First-principles data

1. La5SiTe4 (space group I4/m): r²SCAN+rVV10 atomic volume 33 Å3/atom
2. PdPtSb2Se2 (space group P21): r²SCAN+rVV10 atomic volume 21 Å3/atom